Compound; Case; Method; Mixing enthalpy ΔH_mix with respect to CdHgBr4 and MgHgBr4 in the same 2D structure [meV atom⁻¹]
MgCdHg2Br8; sheet; MACE-MPA-0 (machine-learned potential); 1.087